Simulation summary

## gas-phase dissociation InMe(NHtBu) → In(NHtBu) + CH3
PBE0-D3(BJ)//ωB97X-D3(BJ) results
remark: not checked against measurements
dissociation energy at 0 K: 0.80 eV